r2SCAN predicts that NiPt(CN)6 (space group Fm-3m) has a nearest neighbours (C–N) of 1.15 Å, a nearest neighbours (Pt–C) of 2.01 Å and a nearest neighbours (Ni–N) of 2.04 Å.